First-principles data

We ran r2SCAN meta-GGA on SrPt2Zn3 (space group P6/mmm) and found that its total magnetic moment per atom is 0.0 μB per atom.
We ran r2SCAN meta-GGA on FrCuF3 (space group C2/c) (remark: the magnetic order is undecided) and found that its total magnetic moment per atom is 0.2 μB per atom.
We ran rev-vdW-DF2 on NO3Cl (space group Pc) and found that its total magnetic moment per atom is 0.0 μB per atom.
We ran r2SCAN+U on Ba2CoPtO6 (space group C2/m) and found that its total magnetic moment per atom is 0.0 μB per atom.
We ran r2SCAN meta-GGA on ThNiSn (space group P63mc) and found that its total magnetic moment per atom is 0.0 μB per atom.
When CoMnF6 (space group P2/c) is calculated with r2SCAN+U, the total magnetic moment per atom is 0.0 μB per atom.
We ran r2SCAN+rVV10 on CsFeSe2 (space group I-42d) and found that its total magnetic moment per atom is 0.0 μB per atom.
When Li4Ni2CoAlO8 (space group P-1) is calculated with r2SCAN meta-GGA, the total magnetic moment per atom is 0.0 μB per atom.
We ran r2SCAN meta-GGA on nickel oxide hydroxide (space group Fdd2) and found that its total magnetic moment per atom is 0.2 μB per atom.
When CsVO3 (space group Pbcm) is calculated with r2SCAN+U, the total magnetic moment per atom is 0.0 μB per atom.
When CeMg2Si2 (space group P4/mmm) is calculated with GGA-PBE, the total magnetic moment per atom is 0.0 μB per atom.
When LiAgCu2I4 (space group P-42m) is calculated with r2SCAN+rVV10, the total magnetic moment per atom is 0.0 μB per atom.